First-principles data

crystal, symmetry, system, theory, remark, result
Zn2PBr, P-6m2, -, DFT-PBEsol, -, DOS within ~0.2 eV of EF 0.147 states/eV per atom; C11 67.19 GPa; C12 78.02 GPa; C13 33.24 GPa; C33 113.9 GPa; C44 22.63 GPa
WHfO4, Cmmm, "(001)-plane biaxial strain: -1.5%, cell clamped out of plane", DFT-PBE, -, DOS within ~0.2 eV of EF 0.738 states/eV per atom; strain energy 8.917 meV per atom; average of the two in-plane principal stresses (tension taken as positive) -8.075 GPa
LiRh, P-6m2, on the lattice of LiPt, DFT-r2SCAN, -, DOS within ~0.2 eV of EF 0.931 states/eV per atom
NbPtSSe3, P3m1, -, r2SCAN+D3(BJ), -, DOS within ~0.2 eV of EF 0.413 states/eV per atom
InNb3N4, Pm-3m, -, DFT-PBEsol, -, DOS within ~0.2 eV of EF 0.550 states/eV per atom
Sn2NbS6, P-3m1, -, DFT-r2SCAN, -, DOS within ~0.2 eV of EF 0.257 states/eV per atom
nickel monosilicide, Pmmn, -, DFT (LDA), -, DOS within ~0.2 eV of EF 0.264 states/eV per atom; Fermi velocity averaged over the Fermi surface 6.000 10⁵ m/s
SnGe, Fmmm, -, DFT-PBEsol, -, DOS within ~0.2 eV of EF 0.377 states/eV per atom; Fermi velocity averaged over the Fermi surface 9.182 10⁵ m/s
palladium, -, under 1.5 GPa pressure, DFT-PBEsol, -, DOS within ~0.2 eV of EF 2.124 states/eV per atom; Fermi velocity averaged over the Fermi surface 3.001 10⁵ m/s
Sb2O4Se, C2/m, at 6 GPa, DFT-PBEsol, -, DOS within ~0.2 eV of EF 0.325 states/eV per atom
InBNSb, Pmm2, -, r2SCAN+rVV10, -, DOS within ~0.2 eV of EF 0.224 states/eV per atom; Fermi velocity averaged over the Fermi surface 7.810 10⁵ m/s
Pd3Al, Pm-3m, -, vdW-DF, -, DOS within ~0.2 eV of EF 0.788 states/eV per atom; Fermi velocity averaged over the Fermi surface 3.441 10⁵ m/s
SnSi3C2Ge2, Amm2, at 3 GPa, SCAN, -, DOS within ~0.2 eV of EF 0.198 states/eV per atom
Cr2CaSrO5, Pmmm, -, DFT-PBE, not the ground state, DOS within ~0.2 eV of EF 0.655 states/eV per atom; degree of spin polarisation around EF 90.23 %; highest spin moment of any atom 2.104 μB
Nb2TaHfSi4, Pmmm, under 5 GPa pressure, DFT-PBE, -, DOS within ~0.2 eV of EF 0.461 states/eV per atom
Zr2InC MAX phase, P63/mmc, "+3% biaxial strain in the (0001) plane, other dimensions held", vdW-DF-cx, -, DOS within ~0.2 eV of EF 0.304 states/eV per atom